formula, symmetry, case, theory, remark, result, expt.
AlAs₃GaIn₂P, Cm, -, PBEsol+D3, doubtful: it includes the strain energy of another functional's geometry, "E_mix (ref. In₂GaAlAs₄ and In₂GaAlP₄, both Cm) 5.139 meV/atom", -
Rh2O3(II)-type indium oxide, -, "(010)-oriented surface, 8.4 Å film", PBE, -, calculated smallest direct gap 0.355 eV, "bulk In2O3 (bixbyite, Ia-3): band gap 2.93 eV"
BaTeS2, P-421m, "(100) surface, 10.8 Å film", r2SCAN, -, valence band maximum below the vacuum level 5.33 eV, -
δ3-molybdenum mononitride, -, "neutral Va(N) defect (site 2 of 2), 32-atom cell, N-rich", PBE, -, E_f 1.76 eV, -
SiVZr, P4/nmm, -, LDA, -, density of states N(E) averaged over approximately E_F ± 0.4 eV 0.556 states/eV per atom, -
ordered Cd₀.₅Zn₀.₅Te, I-42d, "(110)-oriented surface, 6.7 Å film", HSE06@PBE, -, calculated smallest direct gap 2.413 eV, -
GeSb₂Se₂Te₂, R3m, "freestanding sheet, 2 layers", LDA, -, cleavage energy E_cl 0.46 J/m2, -
delafossite LaCuO2, R-3m, "(11-20) surface, 7.7 Å film", LDA, -, electron affinity χ 1.88 eV, -
CSnZr₂ MAX phase, -, "(11-20)-oriented surface, 8.4 Å film", LDA, -, density of states N(E) averaged over approximately E_F ± 0.2 eV 0.502 states/eV per atom, -
O1-NiO2, P-3m1, "sheet, 3 layers", rev-vdW-DF2, -, cleavage energy E_cl 0.31 J/m2, -
ordered GaP₀.₆As₀.₄, R3m, -, MACE-MPA-0 (machine-learned potential), -, atomic volume 21.9 Å³ per atom, -
sodium selenite, P321, "neutral Va(Na) defect (site 2 of 3), 36-atom cell", PBEsol, -, average outward displacement of the defect's nearest neighbors 0.165 Å; largest displacement of a host atom 0.195 Å, -
MnPd₄Zn, P2₁/m, -, PBE, not the ground state, density of states N(E) averaged over approximately E_F ± 0.4 eV 0.439 states/eV per atom; spin polarisation near the Fermi level 3.72 %; largest on-site spin moment 3.894 μB, -
K4Sn5Si7P12, Pm, -, PBE, -, ΔE_f -0.23 eV atom⁻¹, -
Cd₂Te₃Zn, P3m1, "(11-20)-oriented surface, 4.6 Å film", HSE06@PBE, -, calculated E_g 2.72 eV, -
indium(III) bromide, C2/m, "freestanding sheet, 2 layers", PBEsol+D3, -, calculated smallest direct gap 2.700 eV, -
NiH, Fm-3m, "(001) surface, 7.4 Å film", MACE-MPA-0 (machine-learned potential), -, E_surf 2.46 J/m2, -
NbWMo2S8, Pmm2, "neutral Li interstitial, 24-atom cell", r2SCAN+D3(BJ), "doubtful: the cells may differ in a second way, such as a distortion that only some of them made, so their differences needn't come from the stated change", largest displacement of a host atom 0.964 Å, -
NiTeSe, P3m1, "neutral Se vacancy, 27-atom cell, from the pure elements", PBEsol, -, E_f 1.43 eV, -
antimony trisulfide, R-3m, -, PBE+D3(BJ), doubtful: the gap is so narrow that the bands may be inverted, m_e* 0.17 m_e, -
AlCu₃, P2₁/m, -, PBE+D3, -, density of states N(E) averaged over approximately E_F ± 0.2 eV 0.262 states/eV per atom, -
nickel bromide, R-3m, "freestanding sheet, 2 layers", LDA, -, electron affinity χ 5.54 eV, -
MoO₈Ta₂V, Cm, -, SevenNet-0 (machine-learned potential), -, bulk modulus K 138 GPa, -
GeSi₆Sn₅, P3m1, -, PBE, -, unit-cell parameter a 4.214 Å; lattice parameter c 20.90 Å, -
PtRh, R-3m, "(10-10)-oriented surface, 4.7 Å film", PBEsol, -, density of states N(E) averaged over approximately E_F ± 0.2 eV 1.819 states/eV per atom, -
C₂TaZr, R-3m, "neutral Zr(Ta) defect, 28-atom cell, from the pure elements", PET-OMAD-S (machine-learned potential), -, E_f -0.38 eV, -
alpha-germanium telluride, R3m, "(11-20)-oriented surface, 12.5 Å film", PBEsol, -, E_surf 0.34 J/m2, -
ordered MoS₁.₅Se₀.₅, P3m1, "neutral Va(Se) defect, 24-atom cell, from the pure elements", PET-MAD-S 1.6+D3(BJ) (machine-learned potential), -, E_f 2.51 eV, -
SnZnSe2, R3m, "sheet, 2 layers", r2SCAN+D3(BJ), -, calculated E_g 0.64 eV, -
Mn₃Sn, P6₃/mmc, "(0001)-oriented surface, 4.3 Å film", PBE, -, work function φ 4.25 eV, -
iron(III) tantalate, P2₁/c, "neutral Oᵢ defect, 36-atom cell", PBE, -, largest displacement of a host atom 0.742 Å, -
Co₆Ga₂HfNbTa₂, P3m1, -, AM05, -, atomic volume 12.9 Å³ per atom, -